We ran r2SCAN on the (10-2) surface of Gd(SO4)(OH) (P21/c) (ending in O over O and H) and found that its energy of occupied surface states above the valence band maximum is 0.52 eV and its mean in-plane tensile surface stress is 1.2 N/m.
We ran r2SCAN+U on a (10-4)-oriented Mn3As2O8 surface (P21/c) (terminated by half a layer of O over half a layer of O and O) and found that its energy of occupied surface states above the valence band maximum is 0.21 eV and its mean in-plane tensile surface stress is 1.8 N/m.
When the (010) surface of BaMnP2O7 (P-1) (ending in 2 O over Mn) is calculated with r2SCAN+U, the energy of occupied surface states above the valence band maximum is 0.40 eV and the mean in-plane tensile surface stress is 0.4 N/m.
When a (10-14)-oriented Y2S3O12 surface (R-3c) (terminated by YO2 over O) is calculated with r2SCAN, the energy of occupied surface states above the valence band maximum is 0.47 eV, the energy of the lowest unoccupied surface state below the CBM is 0.43 eV and the mean in-plane tensile surface stress is 0.4 N/m.
We ran r2SCAN+rVV10 on a (10-1)-oriented Al2KBr7 surface (P21/c) (terminated by half a layer of Br over Br, half a layer of Br and AlBr) and found that its energy of occupied surface states above the valence band maximum is 0.22 eV and its mean in-plane tensile surface stress is 0.2 N/m.
When the (023) surface of karrooite (Ti2MgO5) (terminated by O over O and O) is calculated with r2SCAN, the energy of occupied surface states above the valence band maximum is 0.43 eV, the energy of the lowest unoccupied surface state below the CBM is 0.32 eV and the mean in-plane tensile surface stress is 1.9 N/m.
We ran r2SCAN on a (201)-oriented ordered Ba0.25Sr0.75O surface (Cmmm) (terminated by BaSr3O4 over BaSr3O4) and found that its energy of occupied surface states above the valence band maximum is 0.14 eV, its energy of the lowest unoccupied surface state below the CBM is 0.24 eV and its mean in-plane tensile surface stress is 1.7 N/m.
When the (100) surface of LiBeAs (P4/nmm) (ending in half a plane of LiBeAs over LiBeAs) is calculated with r2SCAN, the energy of occupied surface states above the valence band maximum is 0.49 eV, the energy of the lowest unoccupied surface state below the CBM is 0.29 eV and the mean in-plane tensile surface stress is 0.2 N/m.